Simulation summary

| formula | case | method | remark | result |
|---|---|---|---|---|
| Si at the (10-11)[1-210] symmetric tilt grain boundary in hcp Ru | substituting for Ru, 7.6 solute atoms per nm² | PBEsol + Landauer transport | the same calculation in r2SCAN missed its lab check on pure metals' clean boundaries; may not be converged | excess specific resistance relative to the clean boundary 0.3 fΩ m²; ASR (area-specific resistance) 0.583 fΩ m²; ⟨R⟩, average electron reflection probability 48.5 %; ballistic Landauer conductance per unit area 0.8320 ×10¹⁵ S/m² |
| wet-etch step in which aqueous OH⁻ breaks the Ge-O bond of the SiGe oxide model GeF3-OSiH3 | microsolvated by 3 extra waters, 1 mol/L etchant, associative route | LC-ωPBE-D3(BJ)/SMD//B3LYP-D4 | this method missed its lab check | ΔG(isolated reactants → Ge–O cleavage TS4) at 25 °C -88.7 kJ mol⁻¹; relative Gibbs energy of the post-reaction complex (25 °C, separated reactants as zero) -107.1 kJ mol⁻¹ |